Simulation summary

Calculations on the (010) facet of Pb$_{2}$Ti$_{7}$SnO$_{20}$ (Cmm2) (against: ZnO) with band alignment (HSE06, as a correction to r²SCAN+rVV10) yield a barrier for electrons from ZnO by HSE06 of -1.20 eV, a barrier for holes from ZnO by HSE06 of 1.16 eV and a limiting barrier from ZnO by HSE06 of -1.20 eV.